## La4NiIn (P2_1/m)
r2SCAN meta-GGA results
avg. Bader charge (La): 0.85 e
avg. Bader charge (Ni): -1.68 e
avg. Bader charge (In): -1.71 e

## Sc4V2Ge3C3 (C2/c)
r2SCAN meta-GGA results
avg. Bader charge (Sc): 1.61 e
avg. Bader charge (V): 1.33 e
avg. Bader charge (Ge): -1.06 e
avg. Bader charge (C): -1.98 e

## Li4Sn3V5O16 (P1)
r2SCAN+U results
avg. Bader charge (Li): 0.90 e
avg. Bader charge (Sn): 2.51 e
avg. Bader charge (V): 2.01 e
avg. Bader charge (O): -1.32 e

## Sc4Pt2Ga (R-3m)
r2SCAN meta-GGA results
avg. Bader charge (Sc): 1.56 e
avg. Bader charge (Pt): -2.66 e
avg. Bader charge (Ga): -0.90 e

## Au10Al2Bi (Fmmm)
r2SCAN meta-GGA results
avg. Bader charge (Au): -0.50 e
avg. Bader charge (Al): 2.10 e
avg. Bader charge (Bi): 0.83 e

## Y3O (R-3c)
r2SCAN meta-GGA results
avg. Bader charge (Y): 0.52 e
avg. Bader charge (O): -1.57 e

## Pd2AuAl2 (P4/mbm)
r2SCAN meta-GGA results
avg. Bader charge (Pd): -1.66 e
avg. Bader charge (Au): -0.45 e
avg. Bader charge (Al): 1.89 e

## HfIrPtZn (I-4m2)
r2SCAN meta-GGA results
avg. Bader charge (Hf): 1.87 e
avg. Bader charge (Ir): -1.14 e
avg. Bader charge (Pt): -1.12 e
avg. Bader charge (Zn): 0.40 e

## K2NaGaP2 (Ibam)
r2SCAN+rVV10 results
avg. Bader charge (K): 0.75 e
avg. Bader charge (Na): 0.79 e
avg. Bader charge (Ga): 0.76 e
avg. Bader charge (P): -1.53 e

## GdCrVO6 (Cc)
r2SCAN+U results
avg. Bader charge (Gd): 2.29 e
avg. Bader charge (Cr): 2.08 e
avg. Bader charge (V): 2.39 e
avg. Bader charge (O): -1.13 e

## SbAs2P (P4mm)
r2SCAN meta-GGA results
avg. Bader charge (Sb): 0.62 e
avg. Bader charge (As): -0.05 e
avg. Bader charge (P): -0.51 e

## AgAlO2 (R3m)
r2SCAN meta-GGA results
avg. Bader charge (Ag): 0.55 e
avg. Bader charge (Al): 2.58 e
avg. Bader charge (O): -1.57 e

## Sc6PdCu2 (Immm)
r2SCAN meta-GGA results
avg. Bader charge (Sc): 1.11 e
avg. Bader charge (Pd): -2.92 e
avg. Bader charge (Cu): -1.88 e

## Tl4SnSe4 (P2_1/c)
r2SCAN+rVV10 results
avg. Bader charge (Tl): 0.53 e
avg. Bader charge (Sn): 1.25 e
avg. Bader charge (Se): -0.84 e

## KBiGa2I6 (R3)
r2SCAN+rVV10 results
avg. Bader charge (K): 0.84 e
avg. Bader charge (Bi): 1.20 e
avg. Bader charge (Ga): 0.55 e
avg. Bader charge (I): -0.52 e

## K2BaNp2S7 (I4/mmm)
r2SCAN+rVV10 results
avg. Bader charge (K): 0.85 e
avg. Bader charge (Ba): 1.57 e
avg. Bader charge (Np): 2.00 e
avg. Bader charge (S): -1.04 e

## YbCo3P2 (Pmmn)
r2SCAN meta-GGA results
avg. Bader charge (Yb): 1.45 e
avg. Bader charge (Co): 0.03 e
avg. Bader charge (P): -0.77 e

## CaMg6Zn2 (P4/mmm)
r2SCAN meta-GGA results
avg. Bader charge (Ca): 1.39 e
avg. Bader charge (Mg): 0.49 e
avg. Bader charge (Zn): -2.16 e

## AgAuZnAl (F-43m)
r2SCAN meta-GGA results
avg. Bader charge (Ag): -0.49 e
avg. Bader charge (Au): -1.56 e
avg. Bader charge (Zn): 0.47 e
avg. Bader charge (Al): 1.59 e

## YPdGe2 (Cmcm)
r2SCAN meta-GGA results
avg. Bader charge (Y): 1.75 e
avg. Bader charge (Pd): -0.98 e
avg. Bader charge (Ge): -0.39 e

## Li3OsO4 (P2/c)
r2SCAN meta-GGA results
avg. Bader charge (Li): 0.90 e
avg. Bader charge (Os): 2.25 e
avg. Bader charge (O): -1.24 e

## Ca2RhCu3 (R-3m)
r2SCAN meta-GGA results
avg. Bader charge (Ca): 1.28 e
avg. Bader charge (Rh): -1.18 e
avg. Bader charge (Cu): -0.46 e

## RbLiNp2Te4 (Cmcm)
r2SCAN+rVV10 results
avg. Bader charge (Rb): 0.79 e
avg. Bader charge (Li): 0.87 e
avg. Bader charge (Np): 1.67 e
avg. Bader charge (Te): -1.25 e

## Dy2FeC4 (Ibam)
r2SCAN meta-GGA results
avg. Bader charge (Dy): 1.82 e
avg. Bader charge (Fe): 0.62 e
avg. Bader charge (C): -1.06 e